LaY2N3 in C2/m
functional: r2SCAN with spin–orbit coupling
split-off energy Δ$_{so}$: 0.066 eV
valence-band spin-splitting energy: 0.00 meV
k-linear spin-splitting coefficient of the valence band: 0.00 eV Å
spin-orbit-induced spin splitting in the conduction band: 0.00 meV
conduction band spin splitting parameter α$_c$: 0.00 eV Å

CuLa$_2$Ge in P2$_1$/m, no. 11
functional: r2SCAN
lanthanum 5d density of states at the Fermi energy per eV per lanthanum atom: 1.09
lanthanum 4f density of states at the Fermi energy per eV per lanthanum atom: 0.087
copper 3d density of states at the Fermi energy per eV per copper atom: 0.072
germanium 4s density of states at the Fermi energy per eV per germanium atom: 0.018
germanium 4p density of states at the Fermi energy per eV per germanium atom: 0.29

ordered RuGa$_{0.25}$Al$_{0.75}$ in Pmmm, no. 47
functional: r2SCAN
electron occupation of the 3p subshell per aluminum atom: 2.0
occupied Al 3p band centre relative to E$_F$: -3.74 eV

MoNi4Pd3 in I4/mmm
functional: r2SCAN
molybdenum 4d density of states at the Fermi energy per eV per molybdenum atom: 1.21
nickel 3d density of states at the Fermi energy per eV per nickel atom: 0.68
palladium 4d density of states at the Fermi energy per eV per palladium atom: 0.51

FeLuCsO$_3$ in Cmcm, no. 63
functional: HSE06
calculated lowest direct bandgap: 2.51 eV

GeP$_2$S$_6$ in R3, no. 146
functional: r2SCAN+rVV10
B$_0$: 28 GPa

Cs$_5$SbS$_4$F$_2$ in Amm2, no. 38
functional: r2SCAN+rVV10
E_above_hull: 73 meV per atom
E$_{coh}$: 3.39 eV atom⁻¹
ρ$_{calc}$: 3.63 g/cm3
heat of formation with spin-orbit effects included: -1.655 eV atom⁻¹

Cu$_4$BaSi$_2$ in I4/mcm, no. 140
functional: r2SCAN
reflectivity at 450 nm: 43 %
reflectivity at 550 nm: 40 %
reflectivity at 633 nm: 37 %
reflectivity at 650 nm: 37 %